First-principles data

Q: What does r2SCAN+rVV10//rev-vdW-DF2 give for the reaction 3 Al(CH3CH(CH2)CH3)3(g) + 2 Ni(PF3)4(g) → Ni2Al3(s) + 9/2 CH3CH(CH3)CH3(g) + 9/2 CH3C(CH2)CH3(g) + 8 PF3(g) (remark: this method missed its lab check, putting depositions too far uphill)?
A: The electronic reaction energy is 2.18 eV, the reaction free energy with each gas at 1 bar (200 °C) is -7.39 eV, the reaction free energy with each gas at 1 bar (300 °C) is -9.22 eV and the reaction free energy with each gas at 1 bar (400 °C) is -11.02 eV.